Calculated properties

The recoil ejection of GeHCl2 from the surface of clean Ge(100)-p(2×2) buckled-dimer surface after addition of 6.3 HCl per nm² (1.28 nm² cell, 0 K, initial velocity along the outward normal given to the whole GeHCl2 unit, which is anchored by 1 Ge-Ge bond and whose Ge sits 1.80 Å below the top atom) was studied in r²SCAN, where its length of its Ge-Ge bond to the surface (before the kick) equals 2.47 Å, its mean Ge-Cl bond length within the group (before the kick) equals 2.15 Å, its Ge-H bond length within the group (before the kick) equals 1.53 Å and its total Bader charge of the group (before the kick) equals -0.04 e.